First-principles data

formula & space group & case & functional & O-H-Hf angle [degrees] & H···O distance to the nearest acceptor that the O–H bond points toward [Å] & O···O distance to the nearest acceptor that the O–H bond points toward [Å] & donor–hydrogen–acceptor angle for O–H and the nearest acceptor it faces (O) [degrees] \\
\hline
monoclinic HfO$_{2}$ & P2$_{1}$/c & H-S pair (H$_{i}$–S$_{O}$), charge +3, at a 3-fold site of O, C1 symmetry, atom: the defect's H, with 1 O and 1 Hf as neighbours & r2SCAN & 69 & 1.89 & 2.57 & 124 \\
monoclinic ZrO$_{2}$ & P2$_{1}$/c & H-Hf pair (H$_{i}$–Hf$_{Zr}$), charge +1, C1 symmetry, atom: the defect's H, with 1 O and 1 Hf as neighbours & r2SCAN & 67 & 1.95 & 2.61 & 123 \\